{"compound": "chlorine-passivated (2×1) reconstruction of the germanium (001) surface, outside the reaction site", "system": "reaction Si2H6(g) → SiH3* + SiH3* (dissociative adsorption) at the two atoms of one dimer (bare Ge and bare Ge), lateral cell area of 2.56 nm²", "method": "HSE06-D3(BJ)//r2SCAN+rVV10 with a ωB97M-V cluster correction", "remark": "r2SCAN+rVV10 missed its lab check on barriers; the saddle may be that of another motion", "forward reaction barrier from the adsorbed state [eV]": 0.53, "ΔE_TS with reactants at infinite separation as reference [eV]": -0.50, "reverse activation energy [eV]": 1.86, "overall reaction barrier, maximum energy rise from any state to a subsequent state [eV]": 0.53}
{"compound": "amorphous InGaZnO4 of low density (5.24 g/cm³)", "system": "O atom (bonded to 1 Ga and 2 Zn; 2.81 Å from the defect) at an O vacancy holding one H (charge +1; as H on metal; the missing O was bonded to 2 Ga and 1 Zn; nearest metals Ga at 1.9 Å, Zn at 2.7 Å, Ga at 3.1 Å, Zn at 3.2 Å and Ga at 3.3 Å)", "method": "HSE06 on r2SCAN geometries", "remark": "such values missed their lab check; a learned potential made the glass", "¹⁷O QCC (C_Q) [MHz]": 5.13}
{"compound": "Si(100)-(2×1), with one H on each dimer atom", "system": "N atom (in C10H24MoN3; bonded to 2 C and Mo) of the adsorbed product of the step Si-H* + Mo(NtBu)2(NMe2)2 → Si-Mo(NtBu)2(NMe2)* + HNMe2, coverage 0.85 per nm²", "method": "r2SCAN on r2SCAN+rVV10 geometries", "remark": "the product may have lower forms", "N Bader charge (ground state) [e]": -1.20, "N Bader charge (core-hole state, incl. hole charge) [e]": -1.16, "ΔN_Bader of the adsorbate (core-hole state minus ground state, overestimates charge transfer)": 0.31}
{"compound": "SiF2 adsorbed on the Si-terminated NbSi2(10-12) surface", "method": "r2SCAN+rVV10//rev-vdW-DF2", "remark": "the same calculation in rev-vdW-DF2 missed its lab check", "E_ads (negative if bound) [eV]": -2.14, "E_form (ref. HF(g), SiH4(g), H2(g)) [eV]": -3.00}
{"compound": "non-crystalline Ga2O3", "system": "O atom (bonded to 3 Ga; to 4 Ga without the defect; 2.47 Å from the defect) at interstitial H (charge -1; as H on metal; nearest metals Ga at 1.7 Å, Ga at 1.8 Å, Ga at 2.6 Å, Ga at 3.2 Å and Ga at 3.4 Å)", "method": "HSE06 on r2SCAN geometries", "remark": "such values missed their lab check; a learned potential made the glass; usually not the lowest form at this charge", "¹⁷O QCC (C_Q) [MHz]": 4.35}
{"compound": "amorphous In-Zn mixed oxide with a molar In-to-Zn ratio of 1:2", "system": "O atom (neighbours Zn at 1.99 Å (which has 4 O), Zn at 2.01 Å (4 O), In at 2.14 Å (5 O), In at 2.31 Å (6 O); 2.35 Å from the defect) at interstitial H (charge -1; as H on metal; nearest metals Zn at 1.5 Å, In at 2.2 Å, Zn at 2.5 Å, In at 2.6 Å and Zn at 2.8 Å)", "method": "r2SCAN ΔSCF", "remark": "not checked against measurements; a learned potential made the glass; usually not the lowest form at this charge; includes a lasting rearrangement of the glass; without the cell's charged background, about 0.2 eV higher per unit of positive charge", "O 1s core-level binding energy shift relative to the O average in the defect-free film [eV]": -0.02}
{"compound": "amorphous SiO2 with 4.1 OH per nm²", "system": "reaction O-[C3H9Si]* + MoF6 → O-MoF5* + [C3H9Si]F at a full inhibitor layer of (dimethylamino)trimethylsilane (bound by SiMe3(NMe2) + H* → SiC3H9* + C2H7N; 2.8 per nm²), 1.45 nm² cell", "method": "rev-vdW-DF2//r2SCAN+rVV10", "remark": "not checked against measurements; one patch of a glass that a learned potential made; the slab has a lower form", "ΔE‡ relative to the separated reactants [eV]": 1.61, "transition-state energy relative to the adsorbed state [eV]": 1.88, "ΔE, separated reactants → adsorbed products [eV]": -0.25, "reaction energy between isolated reactants and isolated products [eV]": -0.11}
{"compound": "amorphous In-Ga-Zn oxide (In:Ga:Zn = 1:3:6)", "system": "Zn atom (bonded to 4 O; 3.25 Å from the defect) at interstitial H (charge +1; as a hydroxyl; nearest metals Ga at 2.3 Å, Zn at 2.5 Å, In at 2.6 Å, In at 2.9 Å and Ga at 2.9 Å)", "method": "r2SCAN meta-GGA", "remark": "such values missed their lab check; a learned potential made the glass", "⁶⁷Zn quadrupole coupling C_Q (eQV_zz/h) [MHz]": 28.3, "asymmetry parameter η of the electric field gradient tensor": 0.31}
{"compound": "pristine TiN(100)", "system": "surface Ti atom (bonded to 5 N, and to N of the adsorbate; 0.2 Å above the adsorbate-free surface's top heavy atom) beside the adsorbed product of the step Hf(NEtMe)4 → Hf(NEtMe)3* + NEtMe*, surface coverage 0.86 nm⁻²", "method": "RPBE ΔSCF on r2SCAN+rVV10 geometries", "remark": "its lab check passed, but had no case like this; its calibration, in a metal, may not carry over; the product may have lower forms", "Ti 2p3/2 core-electron binding energy (CEBE) from E_F on a scale anchored to one measured line [eV]": 455.19}
{"compound": "reaction Al(acac)(CH3)* → Al(acac)* + CH3* on Al/Rh-terminated RhAl(110)", "system": "acac: acetylacetonate", "method": "harmonic transition-state theory on optB88-vdW//rev-vdW-DF2", "remark": "the same calculation in rev-vdW-DF2 missed its lab check on barriers", "log10 of the forward rate constant in s⁻¹ at 200 °C": 3.0, "log10 of the forward rate constant in s⁻¹ at 300 °C": 5.2, "log10 of the forward rate constant in s⁻¹ at 400 °C": 6.7, "log10 of the backward rate constant in site⁻¹ s⁻¹ at 300 °C and unit coverages": 6.4}
{"compound": "hydrogen interstitial (H_i) in amorphous Ga-Zn oxide with Ga:Zn = 2:1", "system": "N = 168 atoms, sample 4", "method": "HSE06 hybrid DFT", "remark": "a learned potential made the glass; not checked against measurements; the RPA puts such levels lower in energy", "charge transition level ε(+1/-1) below the CBM using the lowest-energy site of each charge state (-1 state restricted to the hydride) [eV]": -0.29, "E_CBM − ε(+1/-1), each charge state in its own ground-state site [eV]": -0.27}
{"compound": "Mo(110) (clean surface)", "system": "reaction SiPh(OMe)3 → SiPh(OMe)2* + OMe* (SiPh(OMe)3 = trimethoxy(phenyl)silane), 1.12 nm² surface unit cell, gas-phase pressure of 10 Pa", "method": "transition-state theory on r2SCAN+rVV10", "remark": "this method missed its lab check on sticking probabilities; crowded by its periodic images; the product can fall back, so it assumes a further step that takes 1 s", "log10(r_net / s⁻¹) per site at 150 °C, competing reactions neglected": 4.3, "log10(r_net / s⁻¹) per site at 250 °C, competing reactions neglected": 4.2, "log10(r_net / s⁻¹) per site at 350 °C, competing reactions neglected": 3.9, "log10(r_net / s⁻¹) per site at 450 °C, competing reactions neglected": 3.5}